## gas-phase dissociative electron attachment e⁻ + Sn(iPr)(NMe2) → Sn(NMe2) + iPr⁻
B2GP-PLYP-D3(BJ)//ωB97X-D3(BJ) results
remark: not checked against measurements
thermodynamic energy threshold E_thr at 0 K: 2.41 eV

## the gas-phase dissociative ionization e⁻ + WCl3(OH) → WCl2(OH)⁺ + Cl + 2 e⁻
PBE0-D3(BJ)//ωB97X-D3(BJ) results
remark: not checked against measurements; a ground state's spin is unsure
thermodynamic energy threshold E_thr at 0 K: 11.43 eV